Computed values

At the v2-sregTM level, a (001)-oriented Rh2Zn surface (space group I4/mmm, no. 139) (5.5 Å slab) shows an electronic density of states near the Fermi level (within about 0.2 eV) of 2.350 states/eV per atom.
At the r2SCAN+D3(BJ)-ATM level, TiV2 (space group I4/mmm) shows a V/N of 14.4 Å3/atom.
At the r2SCAN+rVV10 level, the Mn_Cu defect in Hf4Ir3Cu (space group Pmm2, no. 25) (1-in-4 replacement) (remark: doubtful: it includes the strain energy of another functional's geometry) shows a substitutional energy of 1.39 eV.
At the rev-vdW-DF2 level, Ag6SiSO8 (space group I41/amd, no. 141) shows a computed widest DOS gap near the Fermi level E_F of 0.945 eV.
According to r2SCAN+rVV10, a sheet of Ag2HfCl6 has an electron affinity (EA) of 4.13 eV.
At the DFT (PBEsol) level, a (100)-oriented Zr4NbN4 surface (space group I4/m, no. 87) (14.1 Å slab) shows a computed bandgap of 0.00 eV.
At the HSE06 hybrid DFT level, a neutral Ir-on-Yb antisite in YbIr2 (space group Fd-3m) (24-atom cell) shows an electronic density of states near the Fermi level (within about 0.4 eV) of 0.567 states/eV per atom.
At the DFT (PBEsol) level, PtAg (space group Pmmn, no. 59) shows a lattice parameter a of 2.779 Å, a b-axis length of 4.701 Å and a lattice parameter c of 4.830 Å.